DFT (r2SCAN) predicts that Mn2NBr (space group I-42d) has a largest altermagnetic splitting of 0.41 eV, a mean altermagnetic splitting of 0.107 eV and a lead of the best altermagnetic order over the best other of 3.7 meV per magnetic atom.

DFT (r2SCAN) predicts that cubic TlNa$_{3}$Br$_{4}$ (space group Pm-3m) has a density of 4.05 g/cm³, an energy above competing phases of 57 meV/atom and a cohesive energy of 2.87 eV/atom.

hybrid DFT (HSE06) gives orthorhombic Ag$_{3}$PSe$_{4}$ (space group Pmn2$_{1}$) a computed least direct gap of 1.58 eV.

DFT (r2SCAN) predicts that wurtzite-kesterite ZnCu$_{2}$SiSe$_{4}$ has a computed band gap of 1.22 eV. In the lab, it shows a band gap of 2.22 eV (wurtz-kesterite, direct).

r2SCANh gives CuZnGaSe3 (space group Cm) a volume of 22.1 Å³ per atom.

r2SCAN+D4 gives triclinic P$_{2}$O$_{2}$Br$_{8}$ (space group P-1) a computed band gap of 2.73 eV.

DD-r2SCANH with spin-orbit coupling gives orthorhombic CuPbO$_{2}$Br (space group Cmcm) a computed band gap of 1.59 eV.

DFT (r2SCAN) predicts that Na2Ge3P3 (space group C2/m) has a density of 3.28 g/cm³, an energy above competing phases of -21 meV/atom and a cohesive energy of 3.32 eV/atom.

DFT (r2SCAN) predicts that orthorhombic AlTcB (space group Cmcm) has a density of 6.79 g/cm³, an energy above competing phases of 87 meV/atom, a cohesive energy of 5.76 eV/atom and a states at Fermi level of 0.25 per eV per atom.

DFT (r2SCAN) predicts that rhombohedral AlNi$_{2}$Th (space group R-3m) has an energy of formation of -0.57 eV per atom.

r2SCAN+rVV10 predicts that monoclinic ThCl$_{2}$F$_{2}$ (space group C2/m) has an energy of formation of -3.49 eV per atom.

hybrid DFT (HSE06) predicts that tetragonal In$_{2}$CuAsTe$_{2}$ (space group I-4m2) has a volume of 29.9 Å³ per atom.